Computed values

Q: What does GW (G0W0@PBE) give for CsGeI6Sb (P-31m)?
A: The calculated bandgap energy is 1.25 eV.

Q: What does GW (G0W0@r2SCAN) give for AlLaSe2 (Cm)?
A: The calculated bandgap energy is 1.09 eV.

Q: What does PBEsol+DMFT give for Co4CuRhTi2 (P4/mmm) (under 10 GPa)?
A: The calculated bandgap energy is 0.00 eV.

Task: estimate the PBEsol result for F5In2Pd (P4/mmm).
Answer: calculated bandgap energy 0.00 eV